{"compound": "ScSbTe₃", "space_group": "Pnma", "method": "r²SCAN+rVV10", "bulk-to-shear modulus ratio": 1.89, "longitudinal wave velocity [km/s]": 2.89, "transverse elastic wave velocity v_t [km/s]": 1.61, "average speed of sound [km/s]": 1.79, "θ_Debye [K]": 167, "lower limit of lattice thermal conductivity [W/(m·K)]": 0.33}
{"compound": "NiV₃O₈", "space_group": "C2", "method": "r²SCAN+U", "incompressibility [GPa]": 2}
{"compound": "Rb₂XeF₈", "space_group": "Imm2", "method": "DFT-HSE06", "theoretical min. direct gap [eV]": 4.53, "theoretical electronic band gap E_g with SOC included [eV]": 4.11, "theoretical E_g^dir (with SOC) [eV]": 4.24}
{"compound": "TmH3", "space_group": "P-3c1", "method": "DFT-r2SCAN", "formation energy per atom [eV/atom]": -0.73}
{"compound": "HfCrAl₅", "space_group": "P4/mmm", "method": "DFT-r2SCAN", "Cr-site μ_spin magnitude (incl. SOC) [Bohr magnetons]": 2.62, "net spin magnetisation including spin-orbit coupling [μB per formula unit]": 2.68}
{"compound": "Ca₄AsBr₅", "space_group": "C2/m", "method": "r²SCAN+rVV10", "volume [Å³ per atom]": 30.5}
{"compound": "Sr2Mg3Au2", "space_group": "C2/m", "method": "DFT-r2SCAN", "unscreened intraband plasma energy [eV]": 4.27, "minimum unscreened ħω_p over polarizations [eV]": 3.41, "lowest plasmon frequency [eV]": 8.60, "−ε_1/ε_2 at 633 nm": 0.79, "total solar absorptance of an opaque surface [%]": 29, "fraction of daylight transmitted by a 10-nm-thick film [%]": 34}
{"compound": "Mg2GaSn3", "space_group": "P4/mmm", "method": "DFT-r2SCAN", "Ga quadrupolar coupling magnitude [MHz]": 7.39, "Ga NQR frequency ν_NQR (highest line) [MHz]": 3.70}
{"compound": "SrCa₅Mn₄Ga₂O₁₆", "space_group": "Pm", "method": "r²SCAN+U", "C44 [GPa]": 85.3, "C55 [GPa]": 43.3, "C66 [GPa]": 78.6, "C15 [GPa]": 1.2, "C25 [GPa]": 0.6, "C35 [GPa]": -0.3}
{"compound": "C11H7Co2N3O7", "space_group": "P-1", "method": "r²SCAN+rVV10", "spontaneous magnetization [T]": 0.12}
{"compound": "ZnMnN", "space_group": "R3m", "method": "DFT-r2SCAN", "distance between the nearest manganese and nitrogen atoms [Å]": 1.89, "distance between the nearest zinc and nitrogen atoms [Å]": 1.95}
{"compound": "Zr₂V₃Si", "space_group": "P6₃/mmc", "method": "DFT-r2SCAN", "Zr 4d PDOS at E_F (states/eV/Zr atom)": 0.63, "V 3d PDOS at E_F (states/eV/V atom)": 0.61, "Si 3p PDOS at E_F (states/eV/Si atom)": 0.18}